Calculated properties

vdW-DF3-opt2 predicts that HfSnPtSe6 (R3, rhombohedral) has a calculated Eg of 0.4 eV.